First-principles data

According to AM05, Mg3Lu4Co2 (P2/m) has a calculated band gap of 0.0 eV.
According to AM05, the (100) surface of HfCuSiAs (P4/nmm) (7.2 Å film) has a calculated band gap of 0.0 eV.
At the LDA level, Ni4CuAg (P-1, #2) shows a calculated band gap of 0.0 eV.
According to WC, Na3LiB4C4 (P-6m2, #187) (remark: doubtful: the gap is so narrow that the bands may be crossed or inverted) has a calculated band gap of 0.1 eV.
At the HLE16 level, CaAlAsO (P63mc, #186) shows a calculated band gap of 2.8 eV.
According to LAK, La2Sc (Immm, #71) has a calculated band gap of 0.0 eV.
At the HSEsol level, Li2BaSiTe4(100) surface (I-42m, #121) (3.7 Å film) shows a calculated band gap of 2.4 eV.
At the HSE12 level, Hf3In4(100) surface (P4/mbm, #127) (15.2 Å film) shows a calculated band gap of 0.0 eV.
At the HSE level, rubidium pentafluoroantimonate(001) surface (Cmcm, #63) (10.2 Å film) shows a calculated band gap of 5.3 eV.
According to BEEF-vdW, Ti2NbGe2(100) surface (P4/mbm, #127) (13.6 Å film) has a calculated band gap of 0.0 eV.
Experiment gives bulk ZnTiO3 (R-3) a band gap of 3.06 eV. At the HSE level, the (010) surface of ZnTiO3 (Cmc21) (13.7 Å film) shows a calculated band gap of 4.0 eV.
At the r²SCAN level, the (11-20) surface of Cr4GeC2As (P-6m2) (7.3 Å film) shows a calculated band gap of 0.0 eV.
According to rVV10, HfTiBr5I (Cm, #8) has a calculated band gap of 0.0 eV.
At the HSE level, Rb2Cu2Mn2Te3S (C2, #5) (remark: not the ground state) shows a calculated band gap of 1.8 eV.
At the LDA level, Hg6ZnCdTe8 (P1, #1) shows a calculated band gap of 0.0 eV.
According to HSE, YFeF6 (C2/m, #12) has a calculated band gap of 5.1 eV.
At the optB88-vdW level, TaNbPt4 (Cmmm) shows a calculated band gap of 0.0 eV.
At the HSE03 level, Rh8Ni(110) surface (I4/mmm, #139) (5.6 Å film) shows a calculated band gap of 0.0 eV.
According to HSE, the (001) surface of SnHgS2 (P-1) (9.2 Å film) has a calculated band gap of 0.6 eV.
At the HSE level, Fr2KI3 (P-3m1) shows a calculated band gap of 4.4 eV.
At the HISS+SOC level, ZrNiAuAl (P-3m1, #164) shows a calculated band gap of 0.0 eV.
According to HSE, In3AlAs2Sb2(11-20) surface (P3m1, #156) (10.9 Å film) has a calculated band gap of 1.3 eV.
According to ωB97X, Sr2BiSbO2Te3 (Cm, #8) has a calculated band gap of 5.3 eV.
According to HSE12s, Sc2O (I41/amd, #141) has a calculated band gap of 0.0 eV.